Simulation summary

## hydroxylated alpha-phase Al$_{2}$O$_{3}$ (0001) with 15.3 × 10¹⁴ bridging OH groups per cm², Al atom (in C2H6AlO; bonded to O and C, and to 2 O of the surface) of the adsorbed product of the step O-AlEt2* + H2O → O-AlEt(OH)* + C2H6 (earlier: AlEt3 monomer binds at O-H and loses Et as C2H6), adsorbed at an areal density of 0.73/nm²
PBEsol ΔSCF on r2SCAN+rVV10 geometries results
remark: its lab check passed, but had no case like this; its calibration, in a metal, may not carry over; the product may have lower forms
Al 2p3/2 BE (vs. E$_{vac}$ of the adsorbate-free surface, one-point calibration to experiment): 77.39 eV

## (10-10) surface of AlN with one NH$_{2}$ group bound to each outermost aluminum atom and one hydrogen atom to each outermost nitrogen atom, Al atom (in AlCl2; bonded to 2 Cl, and to 2 N of the surface) of the adsorbed product of the step N-H* + AlCl3 → N-AlCl2* + HCl, adsorbed at an areal density of 1.08/nm²
PBEsol ΔSCF on r2SCAN+rVV10 geometries results
remark: its lab check passed, but had no case like this; its calibration, in a metal, may not carry over; the product may have lower forms
Al 2p3/2 BE (vs. E$_{vac}$ of the adsorbate-free surface, one-point calibration to experiment): 78.59 eV

## bare RuAl(110), surface Al atom (bonded to 6 Ru and 4 Al, and to Al of the adsorbate; 0.1 Å below the adsorbate-free surface's top heavy atom) beside intact adsorbed Al(NMe2)3, coverage 1.00 per nm²
r2SCAN ΔSCF on r2SCAN+rVV10 geometries results
remark: its lab check passed, but had no case like this; its calibration, in a metal, may not carry over
Al 2p3/2 binding energy (referenced to the Fermi level, calibrated to one measured line): 71.77 eV

## bare NiAl(110) surface, surface Al atom (bonded to 6 Ni and 2 Al, and to O of the adsorbate; 0.2 Å above the adsorbate-free surface's top heavy atom) beside intact adsorbed acetic acid, adsorbed at an areal density of 1.08/nm²
r2SCAN ΔSCF on r2SCAN+rVV10 geometries results
remark: its lab check passed, but had no case like this; its calibration, in a metal, may not carry over; at best metastable, as a reacted form is lower
Al 2p3/2 binding energy (referenced to the Fermi level, calibrated to one measured line): 72.93 eV